With GGA-PBE, we obtain for FeCuLiF₆ (P4₂nm) an average volume per atom of 11.5 Å³ per atom. Calculations on Al₂Fe₂Ba₂H₁₃ (P-6) with r²SCAN yield an average volume per atom of 10.3 Å³ per atom.